Computed values

With r2SCAN, we obtain for the (103) surface of Zn2SnGeP4 (space group I-4) a surface energy of 0.9 J/m2.
Calculations on the (10-11) face of calcium metaborate (CaB₂O₄) (space group P6₃, no. 173) with r2SCAN yield a surface energy of 1.0 J/m2.
Calculations on TiV₂O₄ (111) (space group Ama2, no. 40) with r2SCAN+U (remark: may be polar) yield a surface energy of 1.3 J/m2.
Calculations on Co₃Si (331) (space group Fm-3m, no. 225) with r2SCAN yield a surface energy of 2.3 J/m2.
With r2SCAN, we obtain for FeInO₃ (112) (space group Pna2₁, no. 33) (remark: may be polar) a surface energy of 1.2 J/m2.
Calculations on Cs₃BiTe₃ (201) (space group P2₁3, no. 198) with r2SCAN+rVV10 yield a surface energy of 0.3 J/m2.
With r2SCAN+rVV10, we obtain for the (0001) face of boron monoselenide (BSe) (space group R-3m, no. 166) a surface energy of 0.1 J/m2.
Calculations on TaNi₂Te₂ (001) (space group Pnma, no. 62) (NM calculation) with r2SCAN+rVV10 yield a surface energy of 0.2 J/m2.
Calculations on TiMo₂Si (201) (space group P4₂/mmc, no. 131) with r2SCAN yield a surface energy of 2.7 J/m2.
With PBEsol, we obtain for Mo(N₃)₂N (001) (space group P4mm, no. 99) a surface energy of 0.1 J/m2.
With r2SCAN, we obtain for NaSbN₂ (111) (space group I-42d, no. 122) (remark: may be polar) a surface energy of 0.8 J/m2.
With r2SCAN+rVV10, we obtain for MgSb₂S₄ (101) (space group C2/m, no. 12) a surface energy of 0.3 J/m2.